Computed values

Q: What does r2SCAN + T-matrix and Boltzmann transport give for interstitial C in α-Al2O3 (space group R-3c) (charge +4, no free-carrier scattering, 1e20 defects/cm³, averaged over directions) (remark: this method missed its lab check on dopants that give free carriers; the defect's scattering is probably a little low)?
A: The phonon thermal conductivity at room temperature with mean free paths limited to 20 nm by boundary scattering is 9.82 W/m-K, the phonon thermal conductivity at room temperature with mean free paths limited to 100 nm by boundary scattering is 15.7 W/m-K and the phonon thermal conductivity at room temperature with mean free paths limited to 1000 nm by boundary scattering is 23.8 W/m-K.

Q: What does ωB97X-D3(BJ) give for gaseous Au(NH3)⁻ (singlet, in loosely held pieces, anion of: amminegold)?
A: The ZPE is 0.965 eV, the min. harmonic vib. freq. is 93 cm^-1 and the max. harmonic vib. freq. is 3594 cm^-1.

Task: estimate the r2SCAN-D4//ωB97X-D3(BJ) result for the gas-phase dissociative ionization e⁻ + BCpCl2 → BCl2⁺ + Cp + 2 e⁻ (remark: not checked against measurements).
Answer: thermochemical threshold Eth(0 K) 10.79 eV

Q: What does HSE06 on r2SCAN geometries give for an H atom (neighbours Zn at 1.74 Å (which has 3 O), In at 1.77 Å (3 O); nearest O at 2.77 and 3.02 Å) at an O vacancy holding one H (charge +1; as H on metal; the missing O was bonded to 1 In, 1 Ga and 1 Zn; nearest metals In at 2.0 Å, Zn at 2.0 Å, Ga at 3.4 Å, In at 3.6 Å and Zn at 4.1 Å) in InGaZnO₄ (amorphous, low density, 4.75 g/cm³) (remark: such values missed their lab check, which had only other elements; a learned potential made the glass)?
A: The electric quadrupole coupling constant C_Q of the ²H nucleus is 0.075 MHz and the ηQ is 0.20.

Q: What does RPBE + harmonic transition-state theory on rescaled rev-vdW-DF2 geometries and vibrations give for outward diffusion of H at the Ru(0001) surface (the most weakly bound atom of an adsorbed layer of 10.5 H atoms/nm² (6 per cell), with the others left on the surface, from its most stable site 2.15 to 4.3 Å deep to that up to 2.15 Å deep, no tunneling) (remark: not checked against measurements)?
A: The decimal logarithm of the rate constant k in reciprocal seconds at 200 °C is 5.7, the decimal logarithm of the rate constant k in reciprocal seconds at 300 °C is 7.0 and the decimal logarithm of the rate constant k in reciprocal seconds at 400 °C is 7.9.

Task: estimate the scalar-relativistic Hartree-Fock result for an isolated V⁰–Pd⁰ atom pair (lowest-lying state found, measured from the free-atom dissociation limit) (remark: not checked against measurements).
Answer: potential energy of interaction with the atoms 2 Å apart 1.002 eV

Task: estimate the HSE06 at r2SCAN's lattice result for As on Si's site next to interstitial O in alpha-quartz SiO2 (space group P3221) (charge 0, C1 symmetry).
Answer: O–As bond length at the defect 1.720 angstrom

Q: What does HSE06 on r2SCAN geometries give for an O atom (bonded to 1 In and 3 Zn; 3.11 Å from the defect) at an O vacancy holding one H (charge -1; as H on metal; the missing O was bonded to 1 In, 1 Ga and 2 Zn; nearest metals Zn at 2.0 Å, In at 2.1 Å, Zn at 2.3 Å, Ga at 2.4 Å and Zn at 2.9 Å) in amorphous indium gallium zinc oxide with an atomic ratio of In:Ga:Zn = 5:1:6 (remark: such values missed their lab check; a learned potential made the glass; it may ionize in a larger cell; metals trap two of the electrons, and in HSE06 such forms are almost never as stable as charge +1)?
A: The ¹⁷O C_Q is 2.44 MHz.

Q: What does rev-vdW-DF2 give for the decomposition of surface-bound Al(N(CH₃)₂)(C5H5) into adsorbed Al(N(CH₃)₂) and cyclopentadienyl fragments on the (110) face of IrAl terminated by aluminum and iridium (remark: this method missed its lab check)?
A: The activation barrier relative to the adsorbed reactant is 0.41 eV.

Task: estimate the LDA on r2SCAN+rVV10 geometries result for bulk monoclinic (P21/c) Hf0.5Zr0.5O2 (ordered alloy, clamped to the polar phase's lattice in its (001) plane, twofold axis a along the polar phase's long axis) (remark: not checked against measurements).
Answer: energy relative to the polar phase at that lattice -41 meV per formula unit

Q: What does DFT-r2SCAN give for Rh₂LaSi₂ (space group I4/mmm) (after r2SCAN structural relaxation)?
A: The ballistic conductance per unit area across the (001) plane is 0.568 ×10¹⁵ S/m², the ballistic conductance per unit area across the (100) plane is 0.401 ×10¹⁵ S/m², the ballistic conductance per unit area across the (110) plane is 0.392 ×10¹⁵ S/m², the ballistic conductance per unit area across the (101) plane is 0.446 ×10¹⁵ S/m² and the ballistic conductance per unit area across the (111) plane is 0.421 ×10¹⁵ S/m².

Task: estimate the DFT-PBEsol result for monoclinic (P21/c) HfO2 with La on 12.5% of the cation sites, Ti on 6.25% of the cation sites and compensating vacancies on 3.12% of the O sites (stress-free, one quasi-random Hf26La4Ti2O62 cell).
Answer: one third of the trace of the static dielectric tensor at fixed strain 22.1, smallest principal static relative permittivity, strain-clamped 17.5, second-largest principal static permittivity at constant strain 22.9 and largest principal static dielectric constant at fixed strain 26.0

Q: What does B2GP-PLYP-D3(BJ)//ωB97X-D3(BJ) give for the gas-phase electron-impact dissociative ionization e + P(O)H₂ → PH₂⁺ + O + 2e (remark: not checked against measurements)?
A: The thermochemical threshold Eth(0 K) is 14.38 eV.

Q: What does ωB97M-V//ωB97X-D3(BJ) give for the gas-phase dissociative ionization e⁻ + InMe(SMe) → InMe⁺ + SMe + 2 e⁻ (remark: not checked against measurements)?
A: The thermochemical threshold Eth(0 K) is 8.95 eV.

Q: What does DFT-HSE06 give for monoclinic HfO₂ (space group P21/c) with silicon at a cation fraction of 12.5% filling one adjacent cation plane after another, the planes being normal to the polar phase's a axis (Hf₂₈Si₄O₆₄ supercell, zero stress) (remark: not checked against measurements)?
A: The direction-averaged optical permittivity is 4.15.

Q: What does HSE06 (relaxed in HSE06) give for self-trapped holes (a peroxide at charge +2) in amorphous In-Ga-Zn oxide (In:Ga:Zn = 3:1:1) (on atoms within a few Å of an O site at the top of the valence band, originally bonded to Ga at 1.83 Å, Zn at 2.03 Å, In at 2.10 Å) (remark: a learned potential made the glass; not checked against measurements, and a related check on crystals missed; one site in one model)?
A: The (+2/0) charge transition level below the CBM is 1.53 eV, the (+2/+1) charge transition level below the CBM is 1.46 eV, the donor ionization energy (+1/0) is 1.59 eV, the (+2/0) charge transition level above the VBM is 0.79 eV, the (+2/+1) charge transition level above the VBM is 0.86 eV and the (+1/0) charge transition level above the VBM is 0.72 eV.

Q: What does r2SCAN+rVV10//rev-vdW-DF2 give for the Co(CH₂CHCH) adsorbate on the Co/Si-terminated CoSi(100) slab with a pre-existing Si adlayer of 15.4 atoms nm⁻² (supercell area of 1.17 nm²) (remark: the same calculation in rev-vdW-DF2 missed its lab check on clean surfaces; the surface itself rearranges; the slab's lower magnetic state isn't used)?
A: The formation energy relative to Co(s), CH₄(g) and H₂(g) is 2.25 eV and the ΔE_ads relative to the clean surface (positive = weaker adsorption) is -1.35 eV.

Q: What does DD-RSH-CAM give for a Taᵢ center in trigonal YOF (remark: a lower state may be missing; a further charge may be stable; this method missed its lab check)?
A: The highest thermodynamically stable charge state is 5 e and the lowest stable charge state is 0.00 e.

Task: estimate the DFT-r2SCAN result for Se on Si's site next to interstitial O in diamond cubic Si (space group Fd-3m) (charge +2, Cs symmetry, local vibrational mode: the highest of 2, an asymmetric Si-O-Si stretch).
Answer: mode kinetic energy fraction on the defect O 0.79, fraction of the mode's kinetic energy on a Si atom 1.59 Å from the defect's O atom 0.14, fraction of the mode's kinetic energy on a Si atom 1.64 Å from the defect's O atom 0.07 and displacement angle θ relative to ⟨111⟩ (defect O) 4 degrees

Q: What does r2SCAN-D4//ωB97X-D3(BJ) give for gaseous FeCl(CO)4⁺ (singlet, cation of: tetracarbonylchloroiron) (remark: a ground state's spin is unsure)?
A: The electronic energy of the S = 2 state with respect to the S = 0 state is 1.06 eV and the singlet-to-triplet electronic energy change is 0.70 eV.

Task: estimate the HSE06 on r2SCAN geometries result for a Zn atom (bonded to 5 O; 2.74 Å from the defect) at interstitial H (charge +1; as a hydroxyl; nearest metals Ga at 2.5 Å, In at 2.7 Å, Zn at 2.7 Å, In at 2.9 Å and Ga at 2.9 Å) in amorphous indium gallium zinc oxide with an atomic ratio of In:Ga:Zn = 1:2:1 (remark: such values missed their lab check; a learned potential made the glass).
Answer: ⁶⁷Zn C_Q 20.3 MHz

Task: estimate the DFT-PBEsol result for a superlattice of alternating (110) layers of rock-salt MgO and BeO (7 and 1 cation planes in turn, stress-free, space group Pm, pseudocubic axes a ≤ b) (remark: not checked against measurements).
Answer: average polar displacement of Mg along a 0.013 angstrom, avg. Mg polar shift ∥ b 0.013 angstrom, average polar shift of Mg in the c direction 0.056 angstrom and ionic polarisation using formal charges 25.8 μC/cm2

Q: What does DFT-HSE06 give for a Naᵢ center in GeAsSe (space group Pnna) (each chemical potential set to the energy per atom of the pure element) (remark: a lower state may be missing; not checked against measurements)?
A: The formation energy for EF in the middle of the band gap is -1.05 eV, the favored charge state for the Fermi level at the gap center is 1 e and the defect formation energy of the +1 charge state for EF at the valence band edge is -2.21 eV.

Task: estimate the PBEsol ΔSCF on HSE06 geometries result for a Si atom (bonded to 3 N at 1.81 to 1.83 Å and 1 Si at 2.44 Å; 1.8 Å from the defect's centre; 1.2 Å into the amorphous Si3N4 from the interface at the N face (000-1) of Al0.25Ga0.75N) at an N vacancy (charge -1; 1.8 Å into the amorphous Si3N4 from the interface at the N face (000-1) of Al0.25Ga0.75N) in a stack of Si₃N₄/Al₀.₂₅Ga₀.₇₅N system (polar Al₀.₂₅Ga₀.₇₅N orientations) (remark: atoms' shifts narrowly missed their lab check; one small model of the interface; the frozen core made Si's shifts 12% too large in test molecules).
Answer: ΔEB(Si 2p) relative to the same atom in the defect-free system -1.11 eV, Si 2p ΔBE, initial-state part (with defect minus without, same atom) -0.77 eV and final-state contribution to the Si 2p core-level shift relative to the same atom without the defect -0.34 eV